Calculated properties

Formula  Space group  Functional  Calculated absorption edge offset above Eg [eV]  Direct optical absorption onset E_onset at 10 μm⁻¹ [eV]  Direct optical absorption coefficient α at λ = 589 nm [per μm]  Ideal solar cell efficiency for a 0.5 μm thick absorber with direct absorption only [%]
MnFe(BO3)2  P-1  r2SCAN+U shifted to the HSE06 gap  0.60  3.52  0.00  9.2